| crystal | functional | remark | result |
|---|---|---|---|
| a-Si–Y–Al–O (26.4 at.% Si, 4.5 at.% Y, 3.8 at.% Al and 65.3 at.% O) | r²SCAN+rVV10 | a learned potential made the glass | density 2.738 g/cm³; Young's modulus 79.783 GPa; mean coordination of the cations 4.270; mean bond length 1.760 Å; formation energy -3.080 eV/atom |
| a-Al–Mg–Ta–O (32.1 at.% Al, 5.6 at.% Mg, 2.4 at.% Ta and 59.8 at.% O) | r²SCAN+rVV10 | a learned potential made the glass | density 3.58 g/cm³ |
| a-GaAsTe (atomic ratio Ga:As:Te = 14:7:79) | a learned potential | - | density 5.500 g/cm³; number density 28.602 atoms/nm³; mean coordination 2.603 |
| a-GeSbTeSe (atomic ratio Ge:Sb:Te:Se = 44:25:18:13) | r²SCAN+rVV10 | a learned potential made the glass | density 5.459 g/cm³; Young's modulus 34.652 GPa; mean coordination 3.190; mean bond length 2.643 Å; formation energy 0.058 eV/atom |
| FeTiB metallic glass (atomic ratio Fe:Ti:B = 73:12:15) | r2SCAN meta-GGA | a learned potential made the glass | density 7.00 g/cm³ |
| a-Ta–Hf–O (21.2 at.% Ta, 8.6 at.% Hf and 70.2 at.% O) | r²SCAN+rVV10 | a learned potential made the glass | density 8.052 g/cm³; Young's modulus 106.365 GPa; mean coordination of the cations 5.935; mean bond length 2.009 Å; formation energy -3.202 eV/atom |
| a-Si–Ge–Na–B–O (20.4 at.% Si, 8.7 at.% Ge, 5.5 at.% Na, 1.8 at.% B and 63.6 at.% O) | r²SCAN+rVV10 | a learned potential made the glass | density 2.677 g/cm³; Young's modulus 55.748 GPa; mean coordination of the cations 4.220; mean bond length 1.811 Å; formation energy -2.551 eV/atom |
| a-Nb–Ti–Si–O (14.5 at.% Nb, 14.5 at.% Ti, 1.9 at.% Si and 69.1 at.% O) | r²SCAN+rVV10 | a learned potential made the glass | density 4.09 g/cm³ |